Crystal  System  Method  Remark  Desorption energy E_des of the volatile product [eV]
(0001) surface of β-Si₃N₄ terminated by NH₂ (6.0 nm⁻²) and NH (6.0 nm⁻²)  etch step (*N)2(*NH)SiCl + HF(g) + H2O(g) → (*N)2SiClF···*NH2 + H2O(g) (HF adding across the Si-N back bond (to *NH), with H2O as the proton's relay), lateral cell size: 1.50 nm²  HSE06-D3(BJ)//r²SCAN+rVV10 with a CCSD(T) cluster correction  not checked against measurements; includes a rearrangement after desorption; other bonds change too  -1.13